{"compound": "low-density a-InGaZnO4 (ρ = 4.75 g/cm³)", "system": "O atom (bonded to 1 In and 2 Ga; 3.30 Å from the defect) at interstitial H (charge -1; as H on metal; nearest metals In at 1.8 Å, Ga at 2.8 Å, In at 3.1 Å, In at 3.1 Å and Zn at 3.2 Å)", "method": "r2SCAN", "remark": "not checked against measurements; a learned potential made the glass; usually not the lowest form at this charge; without the cell's charged background, about 0.2 eV higher per unit of positive charge; with the core hole its sign may differ", "initial-state chemical shift of the O 1s binding energy from its mean in the defect-free film [eV]": -0.24, "defect-induced initial-state shift in the O 1s binding energy of the same atom [eV]": -0.19}